DFT results

Task: estimate the HSE06 result for a neutral Zn vacancy defect ($\mathrm{v_{Zn}}$) in orthorhombic Mg$_6$ZnGa [Amm2, orthorhombic] (relative to the pure elements, supercell of 32 atoms) (remark: doubtful: it includes the strain energy of another functional's geometry).
Answer: energy of formation 0.84 eV

Task: estimate the LDA result for a neutral S vacancy defect ($\mathrm{v_{S}}$) (next to 1 Pt and 2 Ti) in monoclinic TiPtS$_2$Se$_2$ [Pm, monoclinic] (relative to the pure elements, supercell of 24 atoms) (remark: doubtful: it includes the strain energy of another functional's geometry).
Answer: energy of formation 1.55 eV

Q: What does HSE06 give for a neutral Si vacancy defect ($\mathrm{v_{Si}}$) in tetragonal TiRh$_2$Si [I4/mmm, tetragonal] (relative to the pure elements, supercell of 32 atoms) (remark: doubtful: it includes the strain energy of another functional's geometry)?
A: The energy of formation is 2.66 eV.

Task: estimate the r2SCAN+SOC result for a neutral Pt vacancy (site 1 of 4) in Hf2Pt9Bi [P4/mmm] (24-atom cell, from the pure elements) (remark: doubtful: it includes the strain energy of another functional's geometry).
Answer: energy of formation 0.18 eV

Q: What does SevenNet-0 (machine-learned potential) give for a neutral La vacancy defect ($\mathrm{v_{La}}$) in orthorhombic LaPt$_3$Al$_2$ [Cmcm, orthorhombic] (relative to the pure elements, supercell of 24 atoms)?
A: The energy of formation is 4.17 eV.

Q: What does r2SCAN give for neutral antisite In on the Ni sublattice ($\mathrm{In_{Ni}}$) in tetragonal NiAgIn$_4$ [P4/mmm, tetragonal] (relative to the pure elements, supercell of 24 atoms) (remark: doubtful: the cell, or its vacuum, may be too small for this result)?
A: The energy of formation is 0.97 eV.

Task: estimate the HSE06 result for a neutral Nb vacancy defect ($\mathrm{v_{Nb}}$) (site 4 of 5) in monoclinic Nb$_{10}$Mo [C2/m, monoclinic] (Nb-rich environment, 33 atoms per supercell) (remark: doubtful: it includes the strain energy of another functional's geometry).
Answer: energy of formation 3.51 eV

Q: What does r2SCAN give for a neutral Si interstitial in La8SiBi5 [I-4] (28-atom cell, from the pure elements)?
A: The energy of formation is -0.26 eV.

Q: What does optB86b-vdW give for a neutral interstitial H atom ($\mathrm{H_{i}}$) in tetragonal Au$_{14}$ZnIn [P4/mmm, tetragonal] (relative to the pure elements, supercell of 32 atoms) (remark: doubtful: it includes the strain energy of another functional's geometry)?
A: The energy of formation is 0.87 eV.

Task: estimate the r2SCAN result for a neutral Cs vacancy defect ($\mathrm{v_{Cs}}$) (10-fold site) in tetragonal Cs$_3$GeF$_7$ [P4/mbm, tetragonal] (relative to the pure elements, supercell of 44 atoms).
Answer: energy of formation 6.35 eV

Task: estimate the HSE06 result for a neutral interstitial H atom ($\mathrm{H_{i}}$) in rhombohedral BaSrMgPd [R3m, rhombohedral] (relative to the pure elements, supercell of 28 atoms) (remark: doubtful: it includes the strain energy of another functional's geometry).
Answer: energy of formation -0.48 eV

Task: estimate the PBEsol result for a neutral Cu interstitial in In7P3As4 [Imm2] (28-atom cell, from the pure elements) (remark: doubtful).
Answer: energy of formation 1.38 eV